Calculated properties

1. 4H-SiC, H$_{i}$–C$_{Si}$ pair, lowest-energy configuration for each charge state: HSE06 (remark: its two charges lie on unlike sites or axes; not checked against measurements) acceptor ionization energy (0/-) 2.58 eV, pressure coefficient of the energy separation from the VBM up to the (0/-1) level 11 meV/GPa, pressure coefficient of E$_C$ − ε(0/-1) -8 meV/GPa
2. rutile TiO$_2$, point defect Ag$_{Ti}$: r2SCAN with HSE06 band edges (remark: less sure for a partly filled d or f shell; the host's gap is unsure) trap level E$_t$ − E$_v$ (-/2-) 1.45 eV, trap depth E$_c$ − E$_t$ (-/2-) 1.93 eV, trap level E$_t$ − E$_v$ (2-/3-) 1.86 eV, trap depth E$_c$ − E$_t$ (2-/3-) 1.52 eV
3. O atom adsorbed on the surface of a freestanding 1T-ZrS$_2$ monolayer: dielectric-dependent range-separated hybrid r2SCAN (remark: the defect holds the carrier little better than the perfect sheet does; the same atoms are lower as another defect; an unsure charge correction; a charge is only barely stable; such values missed their lab check) trap level E$_t$ − E$_v$ (2+/+) 0.32 eV, trap depth E$_c$ − E$_t$ (2+/+) 2.54 eV, ε(+2/+1) − E$_{vac}$ -7.18 eV
4. HfZrO$_4$ (No. 65), point defect W$_{i}$: DD-RSH-CAM (remark: a lower state may be missing; spin-orbit coupling matters here, and is left out; less sure for a partly filled d or f shell; this method missed its lab check) trap level E$_t$ − E$_v$ (5+/4+) 3.18 eV, trap depth E$_c$ − E$_t$ (5+/4+) 3.27 eV, trap level E$_t$ − E$_v$ (4+/3+) 3.53 eV, trap depth E$_c$ − E$_t$ (4+/3+) 2.92 eV, trap level E$_t$ − E$_v$ (3+/2+) 4.03 eV, trap depth E$_c$ − E$_t$ (3+/2+) 2.42 eV
5. YAl$_3$N$_4$ (No. 8), point defect Sb$_{Y}$, atomically ordered alloy: r2SCAN with HSE06 band edges (remark: the host's gap may be too narrow) trap level E$_t$ − E$_v$ (2+/+) 2.54 eV, trap depth E$_c$ − E$_t$ (2+/+) 1.17 eV, trap level E$_t$ − E$_v$ (+/0) 2.79 eV, donor ionization energy (+/0) 0.92 eV
6. Si$_2$ON$_2$ (No. 36), point defect Ag$_{Si}$: r2SCAN with HSE06 band edges (remark: less sure for a partly filled d or f shell; the host's gap may be too narrow) trap level E$_t$ − E$_v$ (+/0) 0.58 eV, donor ionization energy (+/0) 6.04 eV, acceptor ionization energy (0/-) 1.77 eV, trap depth E$_c$ − E$_t$ (0/-) 4.85 eV, trap level E$_t$ − E$_v$ (-/2-) 3.04 eV, trap depth E$_c$ − E$_t$ (-/2-) 3.57 eV
7. ZnInGaO$_4$ (No. 160), point defect Si$_{i}$: HSE06 + a hydrogenic model with r2SCAN's band mass (remark: a lower state may be missing; a less sure level; the host's gap may be too narrow; this method missed its lab check) trap level E$_t$ − E$_v$ (2+/+) 2.93 eV, trap depth E$_c$ − E$_t$ (2+/+) 0.11 eV, trap level E$_t$ − E$_v$ (+/0) 3.01 eV, donor ionization energy (+/0) 0.03 eV
8. monoclinic HfO$_2$ (No. 14), point defect Ta$_{i}$, total magnetization (μB): 0 for q = +5, 1 for q = +4: r²SCAN (remark: the same atoms are lower as another defect; an unsure charge correction; this method missed its lab check) trap level E$_t$ − E$_v$ (5+/4+) 1.50 eV, trap depth E$_c$ − E$_t$ (5+/4+) 3.08 eV
9. cubic Dy$_2$O$_3$, point defect La$_{Dy}$, substitutional site 8a, coordination number 6 with O ligands, mean bond length at the site 2.28 Å: HSE06 (remark: less sure for a partly filled d or f shell; the host's gap may be too narrow) acceptor ionization energy (0/-) 5.34 eV, trap depth E$_c$ − E$_t$ (0/-) 0.13 eV
10. beta-Si$_3$N$_4$, point defect Ge$_{N}$, N site surrounded by 3 Si atoms averaging 1.73 Å away, m$_{tot}$(q = 0) = 1 μB, m$_{tot}$(q = -1) = 0 μB, q = -1 not in its ground-state configuration: r²SCAN (remark: one charge is never the lowest (negative U); this method missed its lab check) acceptor ionization energy (0/-) 3.57 eV, trap depth E$_c$ − E$_t$ (0/-) 1.41 eV
11. cubic In$_2$O$_3$, point defect Br$_{O}$: r2SCAN with HSE06 band edges + a hydrogenic model with r2SCAN's band mass (remark: the host's gap may be too narrow; this method missed its lab check) trap level E$_t$ − E$_v$ (+/0) 2.58 eV, donor ionization energy (+/0) 0.03 eV
12. rutile GeO2 (P42/mnm), interstitial Zn: DD-RSH-CAM (remark: a lower state may be missing; the host's gap may be too wide; this method missed its lab check) trap level E$_t$ − E$_v$ (2+/+) 5.11 eV, trap depth E$_c$ − E$_t$ (2+/+) 0.12 eV
13. α-quartz SiO$_2$, point defect Cu$_{Si}$: r2SCAN with HSE06 band edges (remark: less sure for a partly filled d or f shell; the carriers may be the host's own; a charge may not be stable; the host's gap may be too narrow; this method missed its lab check) trap level E$_t$ − E$_v$ (+/0) 0.82 eV, donor ionization energy (+/0) 6.98 eV
14. Ti atom adsorbed on the surface of a freestanding 1T-PtSe$_2$ monolayer: HSE06 (remark: the same atoms are lower as another defect; such values missed their lab check) trap level E$_t$ − E$_v$ (+/0) 0.19 eV, donor ionization energy (+/0) 1.79 eV, ε(+1/0) − E$_{vac}$ -5.94 eV, acceptor ionization energy (0/-) 1.75 eV, trap depth E$_c$ − E$_t$ (0/-) 0.23 eV, ε(0/-1) − E$_{vac}$ -4.38 eV
15. Sc_i in amorphous Si$_3$N$_4$, mean of per-cell minimum-energy sites: HSE06 on r2SCAN geometries (remark: not checked against measurements; a learned potential made the glass; the guest binds to a flaw of the glass in some cells) trap level E$_t$ − E$_v$ (3+/+) 1.56 eV
16. zinc-blende AlP (F-43m), Mo on Al's site: r2SCAN with HSE06 band edges (remark: less sure for a partly filled d or f shell; a charge may not be stable) acceptor ionization energy (0/-) 2.18 eV, trap depth E$_c$ − E$_t$ (0/-) 0.10 eV
17. alpha-Al2O3 (R-3c), interstitial C, net spin 0 μB at charge 0 and 1 μB at charge -1: DD-r2SCAN (remark: a lower electronic state was found) acceptor ionization energy (0/-) 5.89 eV, trap depth E$_c$ − E$_t$ (0/-) 4.26 eV
18. Se atom adsorbed on the surface of a freestanding 1T-ZrSe$_2$ monolayer: r2SCAN+rVV10 (remark: the carrier is lower when delocalised; one charge is never the lowest in HSE06 (negative U); such values missed their lab check) trap level E$_t$ − E$_v$ (2+/+) -0.26 eV, trap depth E$_c$ − E$_t$ (2+/+) 1.11 eV, ε(+2/+1) − E$_{vac}$ -6.25 eV, trap level E$_t$ − E$_v$ (+/0) -0.44 eV, donor ionization energy (+/0) 1.28 eV, ε(+1/0) − E$_{vac}$ -6.43 eV
19. B-Ta$_2$O$_5$ (No. 15), point defect As$_{O}$, Wyckoff position 8f, coordinated by 2 Ta at 1.92 Å on average: r2SCAN with HSE06 band edges (remark: the host's gap is unsure; this method missed its lab check) trap level E$_t$ − E$_v$ (3+/-) 3.58 eV, trap depth E$_c$ − E$_t$ (3+/-) 1.16 eV
20. zinc-blende GaP (F-43m), O on P's site, in its lowest form at each charge: r²SCAN (remark: not checked against measurements) acceptor ionization energy (0/-) 1.19 eV, pressure coefficient of the energy separation from the VBM up to the (0/-1) level -20 meV/GPa, pressure coefficient of E$_C$ − ε(0/-1) 1 meV/GPa
21. w-AlN, point defect C$_{N}$, total magnetization (μB): 1 for q = 0, 0 for q = -1: r²SCAN (remark: this level is far from its measurements; this method missed its lab check) acceptor ionization energy (0/-) 1.21 eV, trap depth E$_c$ − E$_t$ (0/-) 3.69 eV
22. cubic Sc2O3 (Ia-3), S on O's site: DD-RSH-CAM (remark: the host's gap may be too wide) trap level E$_t$ − E$_v$ (4+/2+) 2.41 eV, trap depth E$_c$ − E$_t$ (4+/2+) 4.87 eV, trap level E$_t$ − E$_v$ (2+/0) 2.85 eV, trap depth E$_c$ − E$_t$ (2+/0) 4.42 eV
23. Si$_2$CN$_4$ (No. 41), point defect P$_{N}$, substitutional site 8b, coordination number 1 with C ligands, mean bond length at the site 1.21 Å: DD-RSH-CAM trap level E$_t$ − E$_v$ (2+/+) 1.92 eV, trap depth E$_c$ − E$_t$ (2+/+) 5.55 eV, trap level E$_t$ − E$_v$ (+/0) 2.17 eV, donor ionization energy (+/0) 5.30 eV
24. isolated tin adatom on an unsupported 2H-MoTe$_2$ monolayer: r2SCAN+rVV10 with spin–orbit coupling (remark: such values missed their lab check) acceptor ionization energy (0/-) 1.31 eV, trap depth E$_c$ − E$_t$ (0/-) -0.27 eV, ε(0/-1) − E$_{vac}$ -3.63 eV
25. vacancy of S beside a vacancy of S in the same plane in free-standing monolayer MoSSe (Janus 2H): r2SCAN+rVV10 (remark: such values missed their lab check) trap level E$_t$ − E$_v$ (-/2-) 2.26 eV, trap depth E$_c$ − E$_t$ (-/2-) -0.59 eV, ε(-1/-2) − E$_{vac}$ -3.62 eV
26. Sc adsorbed on free-standing single-layer h-BN: r2SCAN+rVV10 (remark: the electrons may not be bound; such values missed their lab check) acceptor ionization energy (0/-) 4.91 eV, ε(0/-1) − E$_{vac}$ -1.13 eV
27. Mo_i in amorphous GeSe$_2$, mean of per-cell minimum-energy sites: PBEsol on r2SCAN geometries (remark: not checked against measurements; a learned potential made the glass; the guest binds to a flaw of the glass in some cells; inside a band) trap level E$_t$ − E$_v$ (3+/2+) -0.55 eV, trap level E$_t$ − E$_v$ (2+/+) -0.11 eV
28. interstitial O in amorphous In-Ga-Zn oxide (In:Ga:Zn = 1:1:2), at a site where it rests at charge 0 as a peroxide ion, with O bonded to In at 2.17 Å, Zn at 2.25 Å, In at 2.31 Å, and O bonded to Zn at 1.95 Å, In at 2.12 Å: r²SCAN (remark: a learned potential made the glass; not checked against measurements, and a related check on crystals missed; one site in one model) trap level E$_t$ − E$_v$ (0/2-) 0.36 eV
29. vanadium on W's site in free-standing monolayer WSe2 (2H) under 2% biaxial compression: r2SCAN+rVV10 with spin–orbit coupling (remark: a carrier spreads over the cell; such values missed their lab check) acceptor ionization energy (0/-) 0.42 eV, trap depth E$_c$ − E$_t$ (0/-) 1.00 eV, ε(0/-1) − E$_{vac}$ -4.60 eV
30. Rh_i in amorphous Al$_2$O$_3$, mean of per-cell minimum-energy sites: r²SCAN (remark: not checked against measurements; a learned potential made the glass) trap level E$_t$ − E$_v$ (3+/2+) 0.54 eV, trap level E$_t$ − E$_v$ (2+/+) 1.44 eV, trap level E$_t$ − E$_v$ (+/0) 2.50 eV, acceptor ionization energy (0/-) 2.92 eV
31. zinc blende GaAs, point defect Mg$_{i}$: r2SCAN with HSE06 band edges + a hydrogenic model with r2SCAN's band mass (remark: a lower state may be missing; spin-orbit coupling matters here, and is left out) trap level E$_t$ − E$_v$ (2+/+) 1.33 eV, trap depth E$_c$ − E$_t$ (2+/+) 0.02 eV, trap level E$_t$ − E$_v$ (+/0) 1.35 eV, donor ionization energy (+/0) 0.01 eV
32. zinc blende CdS, point defect As$_{Cd}$: G₀W₀@r2SCAN + r2SCAN relaxation energies (remark: a charge may not be stable; not converged with the cell's size; not checked against measurements) trap level E$_t$ − E$_v$ (2+/+) 0.47 eV